Calculated properties

DFT-r2SCAN gives Sc2PtAuGa4 in Amm2 a ΔE_f of -0.80 eV per atom.
r2SCAN+rVV10 predicts that La2ZnInSe5 in Cmc2_1 has a ρλ product along the least favorable axis of 55.9 ×10⁻¹⁶ Ω m².
r2SCAN+U gives hexagonal perovskite Ba8CoNb6O24 an electron effective mass in the ab plane of 1.2 m0.
DFT-r2SCAN gives trigonal LuH3 an ε″ (interband, 0.5 eV) of 0.00, an ε″ (interband, 0.75 eV) of 0.00, an ε″ (interband, 1 eV) of 0.00, an ε″ (interband, 1.25 eV) of 0.01, an ε″ (interband, 1.5 eV) of 0.01 and an ε″ (interband, 2 eV) of 1.3.
DFT-r2SCAN predicts that Y2FeRhAl4 in Amm2 has a ΔE_f of -0.60 eV per atom.
DFT-r2SCAN predicts that RbNaRuO4 in P2_1/m has an effective mass of electrons of 29.00 m0.
r2SCAN+rVV10 gives Sr2CdBr6 in P-3 a ΔE_f of -1.93 eV per atom.
r2SCAN+rVV10 gives Y6Si2Te3S in C2/m an Y–Si nearest-neighbor distance of 2.79 angstrom, an Y–S nearest-neighbor distance of 2.85 angstrom and an Y–Te nearest-neighbor distance of 3.11 angstrom.
r2SCAN+rVV10 predicts that C26H40P2 in P-1 has a ΔE_f of -0.10 eV per atom.
DFT-r2SCAN predicts that Li2AgAsS4 in I-42m has an energy offset between the first and second valence bands of 0.74 eV.
r2SCAN with spin–orbit coupling predicts that MnCu5 in Cmmm has a magneto-crystalline anisotropy energy density K_MCA of 0.043 MJ/m³, a magnetic anisotropy ΔE of 0.019 meV per magnetic atom, a μ₀H_a of 0.16 T, a hardness parameter κ of 0.34, a theoretical (BH)_max of 65 kJ/m³ and a magnetization due to electron spin of 0.68 T.
DFT-r2SCAN predicts that Cr5RuRh6 in Immm has a ρλ product along the least favorable axis of 12.0 ×10⁻¹⁶ Ω m².
DFT-r2SCAN predicts that AgZr2S4 in Fd-3m has a ratio of absorption cross-section to particle volume for a small sphere suspended in water at wavelengths of 400 to 700 nm of 8.3 μm²/μm³ and a ratio of absorption cross-section to particle volume for a small sphere suspended in water at wavelengths of 700 to 1350 nm of 7.0 μm²/μm³.
DFT-r2SCAN gives Cu6GaSi in Pmm2 a reflection dip wavelength λ_dip of 520 nm and a reflectivity at the dip wavelength of 33 %.
r2SCAN+rVV10 predicts that Sb3As in Pmm2 has an antimony 5s occupation number per atom of 1.8, a DOS-weighted average of E − E_F over occupied Sb 5s states of -9.36 eV, an antimony 5p occupation number per atom of 3.1, a DOS-weighted average of E − E_F over occupied Sb 5p states of -3.54 eV, an arsenic 4s occupation number per atom of 1.8 and a DOS-weighted average of E − E_F over occupied As 4s states of -10.93 eV.
DFT-HSE06 gives Li2CuHgCl6 in P1 a largest unsigned sphere-projected magnetic moment among copper sites of 0.65 μ_B.